{"compound": "rhombohedral Sr₈SnPbO₁₂", "space_group": "R3̄, no. 148", "method": "optPBE-vdW", "mixing energy relative to Sr₄SnO₆ and Sr₄PbO₆ in the R3̄c structure [meV/atom]": 0.579}